At the HSE06 hybrid DFT level, the F-Li pair (F_O–Li_Be) in wurtzite BeO (in its lowest form at each charge) (remark: not checked against measurements) shows a lowest eigenvalue of the elastic dipole tensor in charge state +1, with the Fermi level at the VBM (positive for lattice expansion) of 8.5 eV, an elastic dipole tensor, middle principal component, q = +1, EF at VBM, positive if the defect expands the lattice of 9.5 eV and a P_max(q = +1, EF = E_VBM), largest eigenvalue of the elastic dipole tensor (positive = expansion) of 10.0 eV.
At the r2SCAN meta-GGA level, the Al-N pair (Al_Ga–N_i) in GaN (in its lowest form at each charge) (remark: not checked against measurements) shows a lowest eigenvalue of the elastic dipole tensor in charge state -1, with the Fermi level at the VBM (positive for lattice expansion) of 6.1 eV, an elastic dipole tensor, middle principal component, q = -1, EF at VBM, positive if the defect expands the lattice of 9.6 eV and a P_max(q = -1, EF = E_VBM), largest eigenvalue of the elastic dipole tensor (positive = expansion) of 18.4 eV.